First-principles data

[GGA-PBEsol] magnesium indium selenide (space group P4̄2m, #111): formation energy per atom = -0.71 eV/atom
[r²SCAN] GaAl₂As₂Sb (space group Pm, #6): formation energy per atom = -0.45 eV/atom